## Bi₂InSbTe₆, Vac_Bi⁰ center (site 1 of 2) in a sheet, pure-element reservoirs, 20-atom supercell
GGA-PBE results
formation enthalpy: 1.87 eV

## Zr2CN (R-3m), neutral O interstitial, 28-atom cell, from the pure elements
r²SCAN results
remark: doubtful: it includes the strain energy of another functional's geometry
formation enthalpy: -0.25 eV

## selenium (P3₁21, no. 152), Vac_Se⁰ center, pure-element reservoirs, 27-atom supercell
PBE+U results
remark: doubtful: it includes the strain energy of another functional's geometry
formation enthalpy: 0.94 eV

## HgS₄Zn₃ (P4̄m2, no. 115), S_Hg⁰ center, 32-atom supercell, +1.2% in-plane biaxial strain, (001)-oriented in the ordered crystal's frame, pure-element reservoirs
PBEsol+D3(BJ) results
remark: doubtful: it includes the strain energy of another functional's geometry
formation enthalpy: 1.96 eV

## CaF₄Sr (R3̄m, no. 166), Vac_Ca⁰ center, pure-element reservoirs, 24-atom supercell
GGA-PBE results
remark: doubtful: it includes the strain energy of another functional's geometry
formation enthalpy: 13.64 eV

## MgSe₆Zn₅ (Pmm2, no. 25), Vac_Zn⁰ center (site 2 of 3), pure-element reservoirs, 24-atom supercell
GGA-PBEsol results
formation enthalpy: 3.32 eV

## MgO₂Zn (P4̄m2, no. 115), Vac_Zn⁰ center, pure-element reservoirs, 32-atom supercell
PBE+D2 results
remark: doubtful: it includes the strain energy of another functional's geometry
formation enthalpy: 6.25 eV

## Cr3Si-type triniobium aluminide, Nb_Al⁰ center, 32-site supercell, μ_Al at the Al-rich limit
PET-OMat-S (machine-learned potential) results
formation enthalpy: 0.64 eV